Computed values

* H/Si0.5Ge0.5(100)-(2×1) (1 H per dimer atom) + HCl (2.4 nm⁻²), recoil ejection of H from the surface, 1.22 nm² slab at 0 K, H launched at 3.322 eV along the outward normal from 1.84 Å below the top atom, 1 bond to substrate Ge, single run: r²SCAN molecular dynamics kinetic energy of the hydrogen atom's motion normal to the surface at 2.26 fs into the trajectory 2.29 eV, kinetic energy of the hydrogen atom's motion normal to the surface at 5.28 fs into the trajectory 0.99 eV, kinetic energy of the hydrogen atom's motion normal to the surface at 9.81 fs into the trajectory 0.45 eV, kinetic energy of the hydrogen atom's motion normal to the surface at 16.26 fs into the trajectory 0.22 eV, kinetic energy of the hydrogen atom's motion normal to the surface at 24.59 fs into the trajectory 0.14 eV